{"compound": "α-cristobalite SiO2(101) with 4.9 single silanols per nm²", "system": "band of the symmetric N-C stretch of CH3 bonded to N (one mode per cell) at the reacting site after the step O-Hf(C5H5)(NMe2)2* → O-HfH(C5H5)(NMe2)* + MeN=CH2 (earlier: HfCp(NMe2)3 binds at O-H and loses NMe2 as HNMe2), 1.6 nm² cell", "method": "r²SCAN+rVV10", "remark": "the product may have lower forms", "d_avg of the bonds involved in the stretching mode [Å]": 1.456, "k_∥ (Cartesian, interatomic, along the bond) [eV/Å²]": 19.4, "band composition (share of the assigned motion) [%]": 78}
{"compound": "(10-10) surface of β-Si3N4 bearing 4.5 NH2 and 4.5 NH per square nanometer", "system": "band of the symmetric N-H stretch of hydrogen-bonded NH2 bonded to Si (one mode per cell) at the reacting site after the step N-H* + SiMe3(NMe2) → N-SiMe3* + HNMe2, simulation cell of 1.3 nm²", "method": "DFT (PBEsol)", "remark": "the product may have lower forms", "d_avg of the bonds involved in the stretching mode [Å]": 1.032}